Computed values

Q: What does r2SCAN+rVV10, averaged at 300 K give for Zn2In2S5 [R3m]?
A: The avg. mh* is 0.88 m_e.